Formula; Space group; Case; Functional; Result; lab value
Ti-Ir-Pt compound Ti3Ir2Pt; P4/mmm; biaxially strained by -1.2% in the (001) plane; PET-OMAD-S (machine-learned potential); lowest zone-center optical phonon frequency (negative if imaginary) 62.19 cm-1; -
RhPt; P4/mmm; -; DFT-HSE06; lowest zone-center optical phonon frequency (negative if imaginary) 170.3 cm-1; -
MoAu2Cu; P4mm; -; SevenNet-l3i5 (machine-learned potential); lowest zone-center optical phonon frequency (negative if imaginary) 46.41 cm-1; -
Sc-Pd-Cu-Ga compound ScPd2CuGa2; P-3m1; -; PET-OMat-S (machine-learned potential); lowest zone-center optical phonon frequency (negative if imaginary) 54.08 cm-1; -
NaAgAl2S4 (sodium silver aluminum sulfide); I-4; biaxially strained by -2% in the (001) plane; HISS; lowest zone-center optical phonon frequency (negative if imaginary) 63.99 cm-1; -
Ga2Al4P3Sb3; P3m1; -; PET-MAD-S 1.6 (machine-learned potential); "lowest zone-center optical phonon frequency (negative if imaginary) 37.55 cm-1; lattice thermal conductivity at room temperature, averaged over x, y and z 16.18 W m-1 K-1; in-plane (⊥ c) lattice thermal conductivity at room temperature 18.85 W m-1 K-1; κL along the c axis at room temperature 10.82 W m-1 K-1; isotopically pure lattice thermal conductivity κ_pure at room temperature, averaged over x, y and z 16.42 W m-1 K-1"; -
LiInP (lithium indium phosphide); P-3m1; -; DFT-PBEsol; lowest zone-center optical phonon frequency (negative if imaginary) 56.12 cm-1; -
BaAg2SnO4 (barium silver tin oxide); I222; -; DFT-HSE06; lowest zone-center optical phonon frequency (negative if imaginary) 49.74 cm-1; -
In2Al2AsP3; P3m1; -; PBEsol+SOC; lowest zone-center optical phonon frequency (negative if imaginary) 41.58 cm-1; -
PtS (platinum sulfide); P4_2/mmc; sheared by +2.25% between the [110] and [001] axes; DFT-r2SCAN; lowest zone-center optical phonon frequency (negative if imaginary) 107.9 cm-1; -
HfTiSe2Te2; P3m1; -1% biaxial strain in the (0001) plane; r2SCAN+rVV10; lowest zone-center optical phonon frequency (negative if imaginary) 22.18 cm-1; -
NbSiAs; P4/nmm; lattice fixed to that of NbSiSb; optB88-vdW; lowest zone-center optical phonon frequency (negative if imaginary) 84.58 cm-1; -
Zr2Pb2CGe3; Pmm2; -; DFT-r2SCAN; lowest zone-center optical phonon frequency (negative if imaginary) -100.7 cm-1; -
Li2AgAsS4; I-42m; -; PET-MAD-S 1.6 (machine-learned potential); lowest zone-center optical phonon frequency (negative if imaginary) 58.79 cm-1; -
ZnIn2O4 (zinc indium oxide); R3m; -; rVV10; lowest zone-center optical phonon frequency (negative if imaginary) 70.87 cm-1; -
ScZn3AlO6; R3m; -; MACE-MPA-0 (machine-learned potential); lowest zone-center optical phonon frequency (negative if imaginary) 58.47 cm-1; -
CaO2 (calcium oxide); C2/c; +1% uniaxial strain parallel to [010]; DFT-PBEsol; "lowest zone-center optical phonon frequency (negative if imaginary) 166.3 cm-1; mean electronic dielectric constant ε∞ 3.479; static refractive index n(0) averaged over directions 1.865"; unstrained CaO2 (tetragonal, I4/mmm): refractive index 1.895 (at 589 nm)
TiGeO4; I-4m2; biaxially strained by -1% in the (001) plane; DFT-r2SCAN; "lowest zone-center optical phonon frequency (negative if imaginary) 200.5 cm-1; lattice thermal conductivity at room temperature, averaged over x, y and z 22.32 W m-1 K-1; in-plane (⊥ c) lattice thermal conductivity at room temperature 25.18 W m-1 K-1; κL along the c axis at room temperature 16.60 W m-1 K-1; isotopically pure lattice thermal conductivity κ_pure at room temperature, averaged over x, y and z 22.71 W m-1 K-1"; -
WTiSiGe3; Amm2; -; PET-OMAD-S (machine-learned potential); lowest zone-center optical phonon frequency (negative if imaginary) 129.0 cm-1; -
Ba4Te3O; Pm-3m; -; DFT-PBEsol; "lowest zone-center optical phonon frequency (negative if imaginary) -167.3 cm-1; optical anisotropy Δn (ne − no) 0.000"; -
Mg-Sc-In compound Mg2ScIn; P4/mmm; -; DFT-PBEsol; lowest zone-center optical phonon frequency (negative if imaginary) 137.6 cm-1; -
B4PAs2Sb; Pmm2; -; GFN1-xTB (tight binding); lowest zone-center optical phonon frequency (negative if imaginary) 97.67 cm-1; -
ZnAg2SiS4; Pmn2_1; -; DFT-r2SCAN; "lowest zone-center optical phonon frequency (negative if imaginary) 35.00 cm-1; mean electronic dielectric constant ε∞ 5.813; static refractive index n(0) averaged over directions 2.411"; -
Al2PTaO8; Cmmm; -; r2SCAN+D3(BJ); "lowest zone-center optical phonon frequency (negative if imaginary) -118.8 cm-1; mean electronic dielectric constant ε∞ 3.974; static refractive index n(0) averaged over directions 1.994"; -